Simulation summary

r2SCAN predicts that Mg4SeO3 in Pm-3m (remark: doubtful: the cell and its end members may not have kept one structure) has a mixing energy relative to MgO and MgSe in the Fm-3m structure of 555.7 meV per atom.
r2SCAN predicts that Mg4Se3O in Pm-3m (remark: doubtful: the cell and its end members may not have kept one structure) has a mixing energy relative to MgO and MgSe in the Fm-3m structure of 369.2 meV per atom.